Computed values

At the mBEEF level, La6Al2CO (space group Fm-3m) (remark: doubtful: the cell and its end members may not have kept one structure) shows a mixing energy relative to La3AlC and La3AlO in the Pm-3m structure of -45.77 meV per atom.